Calculated properties

crystal, case, functional, remark, result
thermal ALD growth of Ru on Ru(0001) with Ru(C6H6)(η⁴-TMM) in the first half-cycle and N2O in the second, "doses: 10 Pa for 2 s then 100 Pa for 10 s, with 5 s purges, tmm: trimethylenemethane", a mean-field microkinetic model on optB88-vdW//rev-vdW-DF2 (worse than guessing on published processes), "this model missed its lab check; the model has no sink for the precursor's carbon, so any that stays limits growth; no growth of Ru, with solid C favoured; that may be false, as this functional puts deposition too far uphill", net Ru deposition per ALD cycle at 100 °C 0.00 atoms/nm²; net Ru deposition per ALD cycle at 200 °C 0.00 atoms/nm²
"thermal ALD of RuSi on Ru/Si-terminated CsCl-type RuSi(110) from Ru(tmm)(CO)3, then SiH4, then H2", "doses: 10 Pa for 2 s then 100 Pa for 10 s then 100 Pa for 10 s, with 5 s purges, tmm: trimethylenemethane", a mean-field microkinetic model on optB88-vdW//rev-vdW-DF2 (worse than guessing on published processes), "this model missed its lab check; the model has no sink for the precursor's carbon, so any that stays limits growth; no growth of RuSi; that may be false, as this functional puts deposition too far uphill", net Ru deposition per ALD cycle at 400 °C 0.057 atoms/nm²; net Si deposition per ALD cycle at 400 °C 0.086 atoms/nm²